First-principles data

According to LAK, the (110) surface of Pb3S2Se (I4/mmm) (6.0 Å film) has an E_vac − E_CBM of 2.42 eV.
According to HSE06@PBE, the (010) surface plane of GeC5Si2 (#8) (6.0-Å-thick slab) has an E_vac − E_CBM of 4.46 eV.
According to revPBE+D3(BJ), the (010) surface of InGaAlP3 (Cm) (8.0 Å film) has an E_vac − E_CBM of 3.99 eV.
At the r2SCAN+D3(BJ) level, a 2D sheet of WMoS2Te2 (#8) (1-layer-thick film) shows an E_vac − E_CBM of 3.82 eV.
According to rVV10, a sheet of BiSbSe2Te (R3m) (2 layers) has an E_vac − E_CBM of 5.09 eV.
At the PBE+D3(BJ) level, a 2D sheet of In3Se2S (#8) (2 monolayers) shows an E_vac − E_CBM of 4.58 eV.
According to HSE, a 2D sheet of WSSe (remark: doubtful) has an E_vac − E_CBM of 3.93 eV.
According to GGA-PBE, the (010) surface of orthorhombic BaI2 (Pnma) (5.4 Å film) has an E_vac − E_CBM of 2.54 eV.
At the GGA-PBEsol level, the (11-20) surface of Si2GeSn (R3m) (4.1 Å film, hydrogen-capped) shows an E_vac − E_CBM of 3.15 eV.
At the PBEsol+D3(BJ) level, a 2D sheet of SbPO4 (#11) (2 monolayers) shows an E_vac − E_CBM of 2.26 eV.
According to DFT-LDA, the (11-20) surface plane of Al2CO (#187) (8.6-Å-thick slab) has an E_vac − E_CBM of 3.08 eV.
According to GGA-PBEsol, a 2D sheet of W2MoS6 (#8) (2 monolayers) (remark: doubtful) has an E_vac − E_CBM of 3.88 eV.
According to DFT-LDA, the (10-10) surface plane of Al5InN6 (#157) (14.4-Å-thick slab) has an E_vac − E_CBM of 3.81 eV.
In the lab, ZrO2 (phase not stated) shows an electron affinity of 2.5 eV. According to DFT-LDA, the (110) surface plane of anatase-type ZrO2 (7.1-Å-thick slab) has an E_vac − E_CBM of 2.97 eV.
At the HSE06@PBE level, the (010) surface plane of LiBeBO3 (#2) (4.0-Å-thick slab) shows an E_vac − E_CBM of 1.28 eV.
According to GGA-PBE, the (100) surface plane of Na3VO4 (#121) (10.0-Å-thick slab) has an E_vac − E_CBM of 2.65 eV.